First-principles data

DD-RSH-CAM run on cubic Y2O3 in Ia-3, P on O's site finished: dNN(P–O) at q = +7 = 1.51 Å, off-centre displacement of the P atom at charge +7 = 2.36 Å
DD-RSH-CAM run on rutile SnO2 in P42/mnm, oxygen-site phosphorus (PO) (remark: this charge state isn't settled) finished: dNN(P–O) at q = +7 = 1.52 Å, off-centre displacement of the P atom at charge +7 = 1.80 Å
hybrid DFT (HSE06) run on inverse spinel Zn2SnO4 in P4122, phosphorus at an interstitial site (P_i) (remark: this charge state isn't settled) finished: dNN(P–O) at q = +5 = 1.54 Å, dNN(P–O) at q = +3 = 1.58 Å, dNN(P–O) at q = +1 = 1.58 Å
DD-RSH-CAM run on tetragonal PbTiO3, oxygen-site phosphorus (PO), 2c Wyckoff site, 2 Ti neighbors, mean distance 1.97 Å finished: dNN(P–O) at q = +7 = 1.60 Å, off-centre displacement of the P atom at charge +7 = 1.98 Å, dNN(P–O) at q = +6 = 1.64 Å, off-centre displacement of the P atom at charge +6 = 1.96 Å, dNN(P–O) at q = +5 = 1.68 Å, off-centre displacement of the P atom at charge +5 = 1.97 Å